DFT results

When orthorhombic SrPtIn2 (space group Cmcm) (shear strain of +1.5% between the [001] and [100] directions) is calculated with PBE, the ⟨dNN⟩ is 2.896 Å, the minimum first-shell distance around In is 2.819 Å and the longest center-to-vertex distance in the In coordination polyhedron is 3.648 Å.
When PtPdNi2Si4 (space group Pm) (-2.4% biaxial strain in the (010) plane) is calculated with r2SCAN, the calculated band-gap energy is 0.00 eV.
When TiTaW2Co12 (space group Amm2) (+0.75% biaxial strain in the (001) plane) is calculated with PET-OMat-S (machine-learned potential), the atomic volume is 11.8 Å3/atom.
When monoclinic Sc4Ir7Co (space group C2/m) (+0.8% uniaxial strain parallel to [001]) is calculated with PBEsol, the D(E) averaged from about 0.4 eV below to about 0.4 eV above EF is 0.844 states/eV per atom, the total energy per atom referenced to zero strain is 0.938 meV atom⁻¹ and the uniaxial stress σ (positive in tension) is 2.385 GPa.
When monoclinic ordered Sn0.25Si0.75O2 (space group C2) is calculated with HSE06@PBE, the calculated minimum direct band gap is 5.289 eV.
We ran PBE on WHf2SiO8 (space group P2) and found that its mean distance d_avg of the 6 nearest atoms from the W site is 2.021 Å.
When cubic MnCoS (space group F-43m) is calculated with revTPSS, the D(E) averaged from about 0.2 eV below to about 0.2 eV above EF is 0.652 states/eV per atom, the mean Fermi velocity ⟨vF⟩ is 2.426 10⁵ m/s, the spin polarization P close to the Fermi level is 99.50 % and the maximum local spin moment is 3.441 μ_B.
We ran SevenNet-0 (machine-learned potential) on monoclinic WMn3Co4P4 (space group Pm) (+2.25% isotropic strain within the (100) plane) and found that its atomic volume is 11.7 Å3/atom.